Computed values

1. IrTiO<sub>4</sub> (space group Cmmm), neutral Ir vacancy (VIr), supercell of 24 atoms: DFT-PBEsol average nearest-neighbor outward relaxation at the defect site 0.173 angstrom, largest displacement of a host atom 0.257 angstrom
2. Mo<sub>3</sub>Ta (space group R-3m), neutral Ta-on-Mo antisite (TaMo), supercell of 32 atoms: DFT-PBEsol average nearest-neighbor outward relaxation at the defect site 0.022 angstrom, largest displacement of a host atom 0.035 angstrom
3. SbTe<sub>2</sub> (space group P-3m1), neutral Te-on-Sb antisite (TeSb), supercell of 27 atoms: DFT-PBEsol average nearest-neighbor outward relaxation at the defect site 0.050 angstrom, largest displacement of a host atom 0.050 angstrom
4. ordered CoGe<sub>0.5</sub>Si<sub>0.5</sub> (space group P2<sub>1</sub>), neutral Co vacancy (VCo) (next to 6 Co, 3 Ge and 4 Si), supercell of 32 atoms: DFT-PBEsol average nearest-neighbor outward relaxation at the defect site -0.032 angstrom, largest displacement of a host atom 0.097 angstrom
5. ordered CdSe<sub>0.5</sub>Te<sub>0.5</sub> (space group R3m), neutral Cd vacancy (VCd) (next to 1 Se and 3 Te), supercell of 28 atoms: DFT-r2SCAN average nearest-neighbor outward relaxation at the defect site -0.303 angstrom, largest displacement of a host atom 0.349 angstrom
6. HfZrC2 (space group P4/mmm), neutral Zr vacancy, 32-atom cell: DFT-r2SCAN average nearest-neighbor outward relaxation at the defect site 0.097 angstrom, largest displacement of a host atom 0.100 angstrom
7. ordered Ge<sub>1.5</sub>Si<sub>1.5</sub>N<sub>4</sub> (space group P-6), neutral N vacancy (VN) (next to 3 Ge), supercell of 28 atoms: DFT-PBEsol average nearest-neighbor outward relaxation at the defect site -0.122 angstrom, largest displacement of a host atom 0.122 angstrom
8. Pt<sub>3</sub>TiSSe<sub>7</sub> (space group Pm), neutral Se vacancy (VSe) (site 1 of 7), supercell of 24 atoms: PBE+D3(BJ) average nearest-neighbor outward relaxation at the defect site 0.012 angstrom, largest displacement of a host atom 0.061 angstrom
9. GeSb2Te4 (space group R-3m), neutral Ge vacancy, 28-atom cell: DFT-PBEsol average nearest-neighbor outward relaxation at the defect site -0.080 angstrom, largest displacement of a host atom 0.380 angstrom
10. Zn<sub>3</sub>HgMgS<sub>5</sub> (space group Cm), neutral Zn vacancy (VZn) (site 2 of 3), supercell of 30 atoms: DFT-PBE average nearest-neighbor outward relaxation at the defect site 0.074 angstrom, largest displacement of a host atom 0.130 angstrom
11. W<sub>3</sub>Nb<sub>2</sub> (space group I4/mmm), neutral W vacancy (VW) (next to 8 W), supercell of 25 atoms: DFT-r2SCAN average nearest-neighbor outward relaxation at the defect site -0.042 angstrom, largest displacement of a host atom 0.043 angstrom
12. Ti<sub>3</sub>LiS<sub>6</sub> (space group P-3m1), neutral Li vacancy (VLi), supercell of 40 atoms: PBE+D3(BJ) average nearest-neighbor outward relaxation at the defect site -0.004 angstrom, largest displacement of a host atom 0.040 angstrom